Within r²SCAN+SOC, Zr<sub>2</sub>TaC<sub>2</sub>N(11-20) surface (space group P3m1, no. 156) (slab thickness = 8.1 Å) is found to have a surface energy of 3.07 J/m².